Calculated properties

formula; case; functional; remark; result
bare C54 TiSi2(001) surface; "reaction MoO2Cl2 → MoO2Cl* + Cl* at a full inhibitor layer of butanethiol (bound by BuSH → C4H9S* + H*; 5.1 per nm²), less one molecule per cell,, 1.57 nm² cell"; optB88-vdW//r2SCAN+rVV10; "not checked against measurements; other bonds change too; the slab has a lower form"; energy of the adsorbed products relative to the separated reactants -2.23 eV
a-SiO2 with a surface OH coverage of 4.1 per nm²; reaction O-H* + Mo(NtBu)2(NMe2)2 → O-Mo(NtBu)(NHtBu)(NMe2)2* (Mo(NtBu)2(NMe2)2 = bis(tert-butylimido)bis(dimethylamido)molybdenum), 1.45 nm² cell; optB88-vdW//r2SCAN+rVV10; "not checked against measurements; one patch of a glass that a learned potential made; the reference surface relaxed to a lower form; the slab has a lower form"; energy of the adsorbed products relative to the separated reactants -2.03 eV
reaction CH3NCH* + O* → CH3NC* + OH* on the Cu(111) surface; -; rev-vdW-DF2; not checked against measurements; reaction energy at infinite separation of the adsorbed species -0.49 eV
amorphous HfO2 with 6.7 OH per nm²; "reaction O-H* + MoCl5 → O-MoCl4* + HCl at a full inhibitor layer of 3-hexyne (bound by hexyne + H* → C6H11*; 2.5 per nm²), less one molecule per cell,, 1.19 nm² cell"; optB88-vdW//r2SCAN+rVV10; "not checked against measurements; one patch of a glass that a learned potential made"; reaction energy from the separated reactants to the separated products -1.38 eV